DFT results

Formula	Space group	Method	Result
Rh₉Y₃Si₂Sb₃	P6̄2m, No. 189	r²SCAN	shortest Rh–Si bond length 2.42 Å; shortest Rh–Sb bond length 2.72 Å; shortest Y–Rh bond length 2.89 Å
Mg₁₆ZrAl₁₂ intermetallic	R3m, No. 160	r²SCAN	dNN(Al–Al) 2.65 Å; shortest Mg–Al bond length 2.82 Å; dNN(Mg–Mg) 3.01 Å; shortest Mg–Zr bond length 3.02 Å
hafnium zirconium oxide HfZr₂O	Pnna, No. 52	r²SCAN	shortest Hf–O bond length 2.25 Å; shortest Zr–O bond length 2.28 Å
potassium magnesium manganese oxide KMg₄Mn₆O₁₅	Im3̄m, No. 229	r2SCAN+U	shortest Mn–O bond length 1.92 Å; shortest Mg–O bond length 2.08 Å; shortest K–O bond length 3.15 Å
Co3CdN	Pm-3m	r²SCAN	shortest Co–N bond length 1.91 Å; shortest Co–Cd bond length 2.70 Å
La3IrGa	P-1	r²SCAN	dNN(Ga–Ga) 2.72 Å; shortest La–Ir bond length 2.82 Å
thallium silver manganese chloride TlAgMnCl₅	P1̄, No. 2	r2SCAN+U+rVV10	shortest Ag–Cl bond length 2.40 Å; shortest Mn–Cl bond length 2.46 Å; shortest Tl–Cl bond length 3.22 Å
lithium copper fluoride LiCu₂F₆	P4₂/mnm, No. 136	r²SCAN	shortest Cu–F bond length 1.91 Å; shortest Li–F bond length 2.01 Å
rubidium vanadium chloride Rb₃VCl₆	C2/c, No. 15	r2SCAN+U+rVV10	shortest V–Cl bond length 2.37 Å; shortest Rb–Cl bond length 3.16 Å
Mg2PdSn	Pmmn	r²SCAN	shortest Mg–Pd bond length 2.91 Å; shortest Mg–Sn bond length 2.93 Å
Sr2Pd3Zn4Ga	P-4m2	r²SCAN	shortest Pd–Zn bond length 2.55 Å; shortest Zn–Ga bond length 2.57 Å; shortest Sr–Zn bond length 3.33 Å
perovskite RhCaO₃	Pnma, No. 62	r²SCAN	shortest Rh–O bond length 1.99 Å; shortest Ca–O bond length 2.27 Å
lanthanum rhodium germanide La₂Rh₄Ge₃	Cmce, No. 64	r²SCAN	shortest Rh–Ge bond length 2.50 Å; shortest La–Rh bond length 2.86 Å
AlCdIO₆	P3̄1c, No. 163	r²SCAN	shortest I–O bond length 1.88 Å; shortest Al–O bond length 1.90 Å; shortest Cd–O bond length 2.32 Å
VCrPt₆ intermetallic	P4/mmm, No. 123	r²SCAN	dNN(Pt–Pt) 2.73 Å; shortest V–Pt bond length 2.73 Å; shortest Cr–Pt bond length 2.75 Å
ScZrNi₂Sn₂ intermetallic	R3m, No. 160	r²SCAN	shortest Zr–Ni bond length 2.63 Å; shortest Ni–Sn bond length 2.64 Å; shortest Sc–Ni bond length 2.66 Å
barium gold germanide Ba₃Au₂Ge₂	Immm, No. 71	r²SCAN	dNN(Ge–Ge) 2.38 Å; shortest Au–Ge bond length 2.91 Å; shortest Ba–Au bond length 3.38 Å; shortest Ba–Ge bond length 3.41 Å
Ta2GaAl	Cmcm	r²SCAN	dNN(Al–Al) 2.51 Å; shortest Ga–Al bond length 2.53 Å; shortest Ta–Ga bond length 2.62 Å
Ti₂TaW₂Mo₄ intermetallic	C2/m, No. 12	r²SCAN	dNN(W–W) 2.64 Å; dNN(Mo–Mo) 2.67 Å; shortest Ti–Mo bond length 2.73 Å; shortest Ta–Mo bond length 2.75 Å
Tl3NdAc2Te6	C2/m	r2SCAN+rVV10	shortest Nd–Te bond length 3.20 Å; shortest Ac–Te bond length 3.32 Å; shortest Tl–Te bond length 3.45 Å
Hf3CoB7	Cmcm	r²SCAN	dNN(B–B) 1.73 Å; shortest Co–B bond length 2.19 Å; shortest Hf–B bond length 2.44 Å
Al₂W₃GeSi₃	C2, No. 5	r²SCAN	shortest Al–Si bond length 2.53 Å; shortest W–Ge bond length 2.56 Å; shortest W–Si bond length 2.57 Å
Hf₄VSn₃ intermetallic	I4/mcm, No. 140	r²SCAN	dNN(Sn–Sn) 2.76 Å; dNN(V–V) 2.76 Å; shortest V–Sn bond length 2.81 Å; shortest Hf–Sn bond length 2.92 Å
CaPdAl₃ intermetallic	Pnma, No. 62	r²SCAN	shortest Pd–Al bond length 2.44 Å; shortest Ca–Pd bond length 3.11 Å
ScNb4C4	I4/m	r²SCAN	shortest Nb–C bond length 2.09 Å; shortest Sc–C bond length 2.29 Å
BaMg₆Au₃ intermetallic	P2₁/m, No. 11	r²SCAN	shortest Mg–Au bond length 2.62 Å; shortest Ba–Au bond length 3.38 Å
Hg₃B₂F₈	R3̄m, No. 166	r2SCAN+rVV10	shortest B–F bond length 1.40 Å; shortest Hg–F bond length 2.48 Å; dNN(Hg–Hg) 2.93 Å
Ba2BiRuO6	Fm-3m	r²SCAN	shortest Ru–O bond length 1.96 Å; shortest Bi–O bond length 2.28 Å; shortest Ba–O bond length 3.00 Å
Hf4Cr2In5	P2/m	r²SCAN	shortest Hf–Cr bond length 2.74 Å; shortest Cr–In bond length 2.82 Å; dNN(In–In) 3.03 Å
CuCr₃P₄O₁₆	Pm, No. 6	r2SCAN+U	shortest P–O bond length 1.50 Å; shortest Cr–O bond length 1.87 Å; shortest Cu–O bond length 1.87 Å
Ca₂LaNi₈Pt intermetallic	R3̄m, No. 166	r²SCAN	dNN(Ni–Ni) 2.42 Å; shortest Ni–Pt bond length 2.61 Å; shortest La–Ni bond length 2.89 Å; shortest Ca–Ni bond length 2.94 Å
thallium lead vanadium fluoride Tl₂PbV₃F₁₂	C2/m, No. 12	r2SCAN+U	shortest V–F bond length 1.88 Å; shortest Tl–F bond length 2.52 Å; shortest Pb–F bond length 2.54 Å